compound	space group	functional	calculated minimum direct energy gap [eV]
Li2MgTiO4	P4_122, tetragonal	hybrid DFT (HSE06)	5.06
C2H3N2Br2	P-1, triclinic	r²SCAN+D4	1.60